DFT results

At the r2SCAN level, the (100) facet of PrCoSb<sub>2</sub> (P4/nmm, no. 129) (outermost layer PrCoSb<sub>2</sub>, subsurface PrCoSb<sub>2</sub>) shows a mean tensile surface stress (τ<sub>11</sub> + τ<sub>22</sub>)/2 of 0.5 N/m.
According to r²SCAN+rVV10, the (001) surface of tetragonal CsPb2Cl5 (I4/mcm) (ending in half a plane of Cs over 2 Cl) has a mean tensile surface stress (τ<sub>11</sub> + τ<sub>22</sub>)/2 of 0.0 N/m.
According to r2SCAN, the (10-11) facet of Zr<sub>3</sub>CN<sub>2</sub> (P-3m1, no. 164) (outermost layer half a layer of Zr, subsurface N, Zr and C) has a mean tensile surface stress (τ<sub>11</sub> + τ<sub>22</sub>)/2 of 1.2 N/m.
At the r2SCAN level, the (100) facet of MoZn<sub>7</sub> (Fm-3m, no. 225) (outermost layer half a layer of Zn, subsurface MoZn<sub>3</sub>) shows a mean tensile surface stress (τ<sub>11</sub> + τ<sub>22</sub>)/2 of 1.3 N/m.
At the r2SCAN level, the (110) surface of AgTiO(AsO4) (C2/c) (ending in O over AgOAs) shows a mean tensile surface stress (τ<sub>11</sub> + τ<sub>22</sub>)/2 of 1.8 N/m.
At the r2SCAN level, the (001) facet of Y<sub>2</sub>AgSe (Cmcm, no. 63) (outermost layer Y<sub>2</sub>AgSe, subsurface Y<sub>2</sub>AgSe) shows a mean tensile surface stress (τ<sub>11</sub> + τ<sub>22</sub>)/2 of 1.2 N/m.
At the r2SCAN level, the (11-20) facet of alpha-Cr<sub>5</sub>Al<sub>8</sub> (outermost layer Al, subsurface Cr<sub>2</sub>Al<sub>3</sub>) shows a mean tensile surface stress (τ<sub>11</sub> + τ<sub>22</sub>)/2 of 1.0 N/m.
According to r2SCAN, the (100) facet of Y<sub>4</sub>Co<sub>2</sub>InGe<sub>4</sub> (C2/m, no. 12) (outermost layer half a layer of In, subsurface Ge) has a mean tensile surface stress (τ<sub>11</sub> + τ<sub>22</sub>)/2 of 0.3 N/m.
According to r2SCAN, the (0001) facet of ordered Ti<sub>2</sub>In<sub>0.5</sub>Ga<sub>0.5</sub>N (P-6m2, no. 187) (outermost layer half a layer of In, subsurface Ti) has a mean tensile surface stress (τ<sub>11</sub> + τ<sub>22</sub>)/2 of 3.7 N/m.
According to r2SCAN, the (110) facet of Ca<sub>4</sub>ScZn<sub>5</sub> (P4/mmm, no. 123) (outermost layer Ca<sub>4</sub>ScZn<sub>5</sub>, subsurface Ca<sub>4</sub>ScZn<sub>5</sub>) has a mean tensile surface stress (τ<sub>11</sub> + τ<sub>22</sub>)/2 of 0.7 N/m.
At the r2SCAN level, the (010) facet of SrPb (Cmcm, no. 63) (outermost layer Sr, subsurface Pb) shows a mean tensile surface stress (τ<sub>11</sub> + τ<sub>22</sub>)/2 of 0.4 N/m.
At the r2SCAN level, the (101) facet of Zr<sub>2</sub>Te (Pnma, no. 62) (outermost layer Zr, subsurface Zr and 2 Te) shows a mean tensile surface stress (τ<sub>11</sub> + τ<sub>22</sub>)/2 of 0.6 N/m.
At the r2SCAN level, the (100) surface of Cu2PtO5 (C2/c) (ending in O over Cu) shows a mean tensile surface stress (τ<sub>11</sub> + τ<sub>22</sub>)/2 of 2.7 N/m.
At the r2SCAN level, the (100) surface of Ca5Mg4Rh4 (I4/m) (ending in half a plane of Ca over Rh) shows a mean tensile surface stress (τ<sub>11</sub> + τ<sub>22</sub>)/2 of 0.6 N/m.
At the r²SCAN+rVV10 level, the (100) facet of Th3P4-type La<sub>3</sub>Se<sub>4</sub> (outermost layer half a layer of La, subsurface 2 Se) shows a mean tensile surface stress (τ<sub>11</sub> + τ<sub>22</sub>)/2 of 0.7 N/m.
At the r2SCAN level, the (201) facet of cobalt disilicide (Cmce, no. 64) (outermost layer Si, subsurface Co<sub>2</sub>Si<sub>2</sub>) shows a mean tensile surface stress (τ<sub>11</sub> + τ<sub>22</sub>)/2 of 1.5 N/m.